First-principles data

[DFT-PBEsol] V5Sb4 (#87): formation enthalpy = -0.17 eV per atom